Within r2SCAN+rVV10 on a learned potential's paths, interstitial Al diffusion in ordered In0.5Al0.5Sb [P-4m2, no. 115] (ion charge: 3, path: the easiest that leads in all three directions) is found to have a migration barrier in all three directions of 0.76 eV.
Within r²SCAN, a random solid solution of Fe0.75Mn0.25CoP [Pnma, no. 62] is found to have a formation energy of -0.48 eV/atom.
A Va_I center in Rb3Tl2I5 (rubidium thallium iodide) [C2/m, no. 12] (2c site (0, 0, 0.5)) was studied in HSE06, where its transition level above valence band (+1/0) equals 2.92 eV, its transition level below conduction band (+1/0) equals 0.88 eV, its transition level above valence band (0/-1) equals 3.27 eV and its transition level below conduction band (0/-1) equals 0.54 eV.
Within r²SCAN, a (0 1 0)-oriented surface of YbTaO4 (ytterbium tantalate) [P2/c, no. 13] (2 O termination above Yb, from the bulk band edges) is found to have an electron affinity of 6.89 eV.
Se on Zn's site in Zn8TeSe7 [F-43m] (site 16e at 0.13 0.13 0.13, in the growth that favours it most) was studied in r2SCAN with HSE06 band edges, where its formation energy with Fermi level at valence band top (charge +2) equals 1.88 eV, its formation energy with Fermi level at valence band top (charge +1) equals 2.10 eV, its formation energy with Fermi level at valence band top (charge 0) equals 2.59 eV, its formation energy with Fermi level at valence band top (charge -1) equals 4.31 eV and its formation energy with Fermi level at valence band top (charge -2) equals 6.04 eV.
The (111) surface of PuSn3 [Pm-3m] (ending in PuSn3 over PuSn3) was studied in r²SCAN, where its work function equals 3.88 eV.
A Li_Mg center in Mg3WN4 (magnesium tungsten nitride) [Pmn21, no. 31] (2a (0, 0.16, 0)) was studied in HSE06 (remark: further charges may be stable), where its transition level above valence band (0/-1) equals 0.68 eV and its transition level below conduction band (0/-1) equals 4.15 eV.
the (0001) ZnPtAsO6 surface [P-31c, no. 163] (a half layer of Zn termination above 3 O) was studied in r²SCAN, where its tensile surface stress averaged over directions equals -2.3 N/m.
A (0 1 1)-oriented surface of Ba-Mg-Ag compound BaMg5Ag2 [Immm, no. 71] (a half layer of Ba termination above Mg) was studied in r²SCAN, where its outer atoms move out from slab middle (Ba) equals -0.23 Å.
Within r²SCAN, a (1 3 0)-oriented surface of LuAlO3 (LuAP) [Imma, no. 74] (a half layer of LuO termination above O) is found to have a mean surface energy of 1.62 J/m², an empty surface states below conduction bottom of 0.59 eV and a mean tensile surface stress averaged over directions of 1.1 N/m.
An As_Nb center in NbO(AsO4) [P4/n, no. 85] was studied in r2SCAN with HSE06 band edges (remark: further charges may be stable), where its unpaired electrons (charge +2) equals 0.00, its unpaired electrons (charge +1) equals 1, its unpaired electrons (charge 0) equals 0.00 and its unpaired electrons (charge -2) equals 0.00.
The (10-10) surface of δ′-NbN [P63/mmc] (ending in Nb over 2 N) was studied in r²SCAN, where its work function equals 3.66 eV. As measured, NbN (phase not stated) has a work function of 3.92 eV.